Computed values

According to r2SCAN+rVV10, In5Te6 (R-3m) has an intraband plasma frequency for a-axis polarisation of 4.86 eV, a plasma frequency ωp along b of 4.86 eV, a plasma frequency for light polarized along c of 1.96 eV and a maximum plasma frequency over all directions of 4.86 eV.
At the r2SCAN meta-GGA level, Sr3Cu4Zn4 (Immm) shows a modulus of elasticity in shear of 16 GPa and a Young's modulus E of 43 GPa.
According to the Bethe-Salpeter equation for an X-ray absorption spectrum (on r2SCAN's bands), strontium trisulfide (SrS3) (Aea2) (remark: at one of S's 2 sites) has a σ_abs at the first S K-edge XAS peak (BSE) of 0.36 Mb.
At the phonons alone in r2SCAN, at 300 K level, Sc5GeS5 (C2/m) shows a conduction-electron mean free path at 300 K calculated with r2SCAN plus any correction for spin-orbit interaction of 12.5 nm and a ρph(300 K) of 26.21 μΩ-cm.
At the r2SCAN, with independent particles level, Y2Mn2Ni15 (R-3m) shows an extinction coefficient κ of the film at a wavelength of 193 nm of 1.90 and a refractive index n of the film at 193 nm of 0.95.
According to r2SCAN, from the optical spectrum, Cu6Au5Si (Immm) has a free-carrier plasma energy of 6.12 eV.
According to HSE06 hybrid DFT, KLaO2 (R-3m) has a theoretical Eg of 5.22 eV.
At the r2SCAN meta-GGA level, CrTa2O6 (P42/mnm) shows a modulus of elasticity in shear of 112 GPa and a Young's modulus E of 287 GPa.
At the r2SCAN meta-GGA level, Sc3Fe7B2 (R-3m) shows a K0 of 146 GPa.
At the r2SCAN+rVV10 level, the (110) face of zinc tantalate (ZnTa2O6) (P42/mnm) shows a VBM depth below vacuum of 7.93 eV.
At the r2SCAN meta-GGA level, Ni4Si (I4/m) shows a K0 of 237 GPa.
At the the RPA on formation and cohesion (on r2SCAN's orbitals) level, WRu4Ga3 (R-3m) shows a RPA formation energy of -0.33 eV/atom and an E_coh (RPA) of 5.69 eV/atom.